OH-terminated amorphous SiO2 (4.1 OH nm⁻²), reaction O-[C8H11O2Si]* + Ru(EtCp)2 → O-Ru(EtCp)* + [C8H11O2Si]EtCp (Ru(EtCp)2 = bis(ethylcyclopentadienyl)ruthenium) at a full inhibitor layer of trimethoxy(phenyl)silane (bound by SiPh(OMe)3 + H* → SiC8H11O2* + CH4O; 2.1 per nm²), less one molecule per cell,, 1.45 nm² surface unit cell, gas-phase pressure of 10 Pa; transition-state theory on rev-vdW-DF2//r²SCAN+rVV10 (remark: not checked against measurements; a higher saddle may lie on the way; from a constrained structure, not a true saddle; one patch of a glass that a learned potential made; the reference layer relaxed to a lower form; the slab has a lower form; with estimated vibrations); log10 of the forward rate constant from the adsorbed state (s⁻¹) at 250 °C: -30.6
amorphous Si3N4 with surface densities of 4.3 NH2 and 4.3 NH per nm², reaction N-H* + Ru(chd)(CO)3 → N-Ru(CO)3(chd·H)* (Ru(chd)(CO)3 = tricarbonyl(1,3-cyclohexadiene)ruthenium), 1.16 nm² surface unit cell, gas-phase pressure of 10 Pa; transition-state theory on ωB97M-V//r²SCAN+rVV10 (remark: r2SCAN+rVV10 missed its lab check on sticking probabilities; a lower path may exist; its edge-sharing tetrahedra may be unusually reactive; one patch of a glass that a learned potential made; the slab has a lower form; with estimated vibrations); log10 of the forward rate constant from the adsorbed state (s⁻¹) at 250 °C: -10.6